Simulation summary

GGA-PBEsol run on oxygen-deficient La-doped rutile TiO2 (2 Ti-site La and 1 O vacancy in 8 f.u.), -2% biaxially strained (110) film, most favorable arrangement found, P1 structure, a ≤ b in the ideal rutile setting (remark: not checked against measurements; the rutile cell is probably only metastable; the rutile cell is partly reconstructed; for one orientation of the dopants) finished: unit cell parameter a = 5.162 Å, cell length b = 5.176 Å, lattice parameter c = 2.982 Å, volume per formula unit = 38.13 Å³, maximum angular distortion of the unit cell from 90° = 16.2 °
r²SCAN+rVV10 run on zinc blende GaN with Mg on 25% of the cation sites and Si on 25% of the cation sites, stress-free, one quasi-random Ga24Mg12Si12N48 cell (remark: not checked against measurements) finished: a lattice parameter = 4.448 Å
r²SCAN run on wurtzite Al0.75Sc0.25N with As on 2.08% of the anion sites, stress-free, one quasi-random Al36Sc12N47As cell (remark: not checked against measurements) finished: a lattice parameter = 3.245 Å, lattice constant c = 5.022 Å
r²SCAN run on polar orthorhombic (Pca21) Hf0.5Zr0.5O2 with In on 12.5% of the cation sites and Ta on 12.5% of the cation sites, stress-free, one quasi-random Hf12Zr12In4Ta4O64 cell (remark: not checked against measurements) finished: a lattice parameter = 5.272 Å, b-axis length = 5.036 Å, lattice constant c = 5.078 Å
GGA-PBEsol run on Dy-doped anatase TiO2 with 2 Dy substituting for Ti and 1 oxygen vacancy per 16 formula units, lowest-energy configuration found, zero stress, space group P1, axes of the ideal anatase cell with a ≤ b (remark: not checked against measurements; the anatase cell is probably only metastable) finished: unit cell parameter a = 3.801 Å, cell length b = 3.807 Å, lattice parameter c = 9.917 Å, volume per formula unit = 35.87 Å³, maximum angular distortion of the unit cell from 90° = 0.1 °
r²SCAN+rVV10 run on 180° domain wall on the (21-30) plane in wurtzite Al0.917Ga0.083N, IDB* with kinks 2.5 u.c. apart, migration step = shift of the existing kinks, one random sample, N = 216 sites finished: unit-cell edge a of a single domain = 3.109 Å, c_single-domain = 4.993 Å
GGA-PBEsol run on SrO in the rock-salt structure, stress-free, space group Fm-3m, pseudocubic axes a ≤ b ≤ c finished: unit cell parameter a = 5.125 Å, cell length b = 5.125 Å, lattice parameter c = 5.125 Å, volume per formula unit = 33.66 Å³
DFT-LDA run on halite-type GaN with ytterbium replacing 8.33% of the host cations, no applied stress, one SQS realization with cell contents Ga44Yb4N48 (remark: not checked against measurements) finished: a lattice parameter = 4.239 Å
r²SCAN run on Ca-Ti co-doped wurtzite AlN with 8.33% Ca and 8.33% Ti on the cation sites, no applied stress, one SQS realization with cell contents Al40Ca4Ti4N48 (remark: not checked against measurements) finished: a lattice parameter = 3.184 Å, lattice constant c = 5.028 Å
r²SCAN run on polar orthorhombic (Pca21) ZrO2 with Ce on 12.5% of the cation sites, (001) film, in-plane biaxial strain +2%, a single quasi-random Zr28Ce4O64 configuration (remark: not checked against measurements) finished: a lattice parameter = 5.429 Å, b-axis length = 5.226 Å, lattice constant c = 5.097 Å
HSE run on wurtzite-type GaN doped with magnesium on 8.33% of the cation sites and oxygen on 8.33% of the anion sites, no applied stress, one SQS realization with cell contents Ga44Mg4N44O4 (remark: not checked against measurements) finished: a lattice parameter = 3.196 Å, lattice constant c = 5.183 Å
GGA-PBEsol run on HfO2 (polar orthorhombic Pca2₁) doped with B on 6.25% of the cation sublattice and charge-balanced by vacancies on 1.56% of O sites, no applied stress, one SQS realization with cell contents Hf30B2O63 (remark: not checked against measurements) finished: a lattice parameter = 5.216 Å, b-axis length = 5.048 Å, lattice constant c = 5.024 Å
r²SCAN run on Hf0.5Zr0.5O2 (polar orthorhombic Pca2₁) doped with Al on 6.25% of the cation sublattice and charge-balanced by vacancies on 1.56% of O sites, (111) film, in-plane biaxial strain +2%, a single quasi-random Hf15Zr15Al2O63 configuration (remark: not checked against measurements) finished: a lattice parameter = 5.292 Å, b-axis length = 5.083 Å, lattice constant c = 5.075 Å
r²SCAN run on nitrogen-deficient layered hexagonal Al0.75Sc0.25N (no buckling allowed) with Mg at a cation fraction of 6.25% compensated by vacancies at 2.08% of the nitrogen positions, no applied stress, one SQS realization with cell contents Al33Sc12Mg3N47 (remark: not checked against measurements) finished: a lattice parameter = 3.420 Å, lattice constant c = 4.261 Å
r²SCAN+rVV10 run on Y-doped wurtzite AlN (25% of cations replaced), dopants in full columns along [0001], relaxed lattice, Al36Y12N48 simulation cell (remark: not checked against measurements) finished: a lattice parameter = 3.283 Å, lattice constant c = 5.108 Å
RPBE run on B2 ScRh finished: unit-cell parameter a = 3.257 Å [experimental value: a = 3.206 Å (CsCl type)]
r²SCAN+rVV10 run on Al0.75Sc0.25N, layered hexagonal, buckling suppressed by constraint, Hf dopant on 12.5% and compensating V_cation on 4.17% of cation sites, no applied stress, one SQS realization with cell contents Al28Sc12Hf6N48 (remark: not checked against measurements) finished: a lattice parameter = 3.452 Å, lattice constant c = 4.348 Å
r²SCAN+rVV10 run on Sr-doped layered hexagonal ZnO (4.17% of cation sites, layers held flat), no applied stress, one SQS realization with cell contents Zn46Sr2O48 (remark: not checked against measurements) finished: a lattice parameter = 3.440 Å, lattice constant c = 4.494 Å
r²SCAN run on Ti2Rh in I4/mmm finished: unit-cell parameter a = 3.0495 Å, lattice parameter c = 9.8109 Å [experimental value: a = 3.06, c = 9.81 Å (MoSi2 type, alloy with 30 at.% Rh)]
RPBE run on face-centered tetragonal In finished: unit-cell parameter a = 3.4027 Å, lattice parameter c = 4.9726 Å [experimental value: a = 3.25, c = 4.95 Å (tetragonal, 298 K)]
GGA-PBEsol run on ZrO2 (polar orthorhombic Pca2₁) doped with Mg on 3.12% of the cation sublattice and charge-balanced by vacancies on 1.56% of O sites, no applied stress, one SQS realization with cell contents Zr31MgO63 (remark: not checked against measurements) finished: a lattice parameter = 5.248 Å, b-axis length = 5.049 Å, lattice constant c = 5.082 Å
r²SCAN run on ZrO2 (polar orthorhombic Pca2₁) doped with Mn on 9.38% of the cation sublattice and charge-balanced by vacancies on 4.69% of O sites, no applied stress, one SQS realization with cell contents Zr29Mn3O61 (remark: not checked against measurements; a more distorted form of the stress-free polar phase is lower) finished: a lattice parameter = 5.238 Å, b-axis length = 5.096 Å, lattice constant c = 5.106 Å
HSE run on wurtzite AlN with Hf on 2.08% of the cation sites and C on 2.08% of the anion sites, stress-free, one quasi-random Al47HfCN47 cell (remark: not checked against measurements) finished: a lattice parameter = 3.123 Å, lattice constant c = 4.961 Å
r²SCAN+rVV10 run on bulk bcc Mo, lattice relaxed to vanishing stress (remark: not checked against measurements) finished: lattice constant a = 3.140 Å
RPBE run on Cu in Fm-3m, isobaric, 4 GPa hydrostatic pressure finished: unit-cell parameter a = 3.636 Å [experimental value: Cu (cubic, Fm-3m) at ambient pressure: a = 3.61 Å]
DFT-LDA run on HfO2 (polar orthorhombic Pca2₁) doped with Sr on 3.12% of the cation sublattice and charge-balanced by vacancies on 1.56% of O sites, no applied stress, one SQS realization with cell contents Hf31SrO63 (remark: not checked against measurements) finished: a lattice parameter = 5.193 Å, b-axis length = 4.982 Å, lattice constant c = 5.020 Å
GGA-PBEsol run on Mg-Ta co-doped wurtzite GaN with 25% Mg and 12.5% Ta on the cation sites, no applied stress, one SQS realization with cell contents Ga30Mg12Ta6N48 (remark: not checked against measurements) finished: a lattice parameter = 3.265 Å, lattice constant c = 5.228 Å
DFT-LDA run on Hf-substituted rutile TiO2 (1 Hf_Ti per 8-f.u. cell), P1 structure, (101) film constrained to the SnO2 lattice, directions refer to the ideal rutile unit cell (remark: not checked against measurements; for one orientation of the dopants) finished: unit cell parameter a = 4.721 Å, cell length b = 4.725 Å, lattice parameter c = 2.936 Å, volume per formula unit = 32.68 Å³, maximum angular distortion of the unit cell from 90° = 3.3 °
r²SCAN run on halite-type AlN with chromium replacing 4.17% of the host cations, no applied stress, one SQS realization with cell contents Al46Cr2N48 (remark: not checked against measurements) finished: a lattice parameter = 4.045 Å
r²SCAN+rVV10 run on wurtzite Al0.67Sc0.33N with B on 16.7% of the cation sites, (0001) film at +1% biaxial strain, one quasi-random Al24Sc16B8N48 cell (remark: not checked against measurements) finished: a lattice parameter = 3.250 Å, lattice constant c = 4.812 Å
DFT-LDA run on B3 (zinc blende) Al0.67Sc0.33N substitutionally doped with 8.33 cation% Mg and 8.33 anion% O, no applied stress, one SQS realization with cell contents Al28Sc16Mg4N44O4 (remark: not checked against measurements) finished: a lattice parameter = 4.513 Å
r²SCAN+rVV10 run on Zn-Hf co-doped wurtzite AlN with 8.33% Zn and 8.33% Hf on the cation sites, (0001) film, in-plane biaxial strain 0%, a single quasi-random Al40Zn4Hf4N48 configuration (remark: not checked against measurements) finished: a lattice parameter = 3.162 Å, lattice constant c = 5.007 Å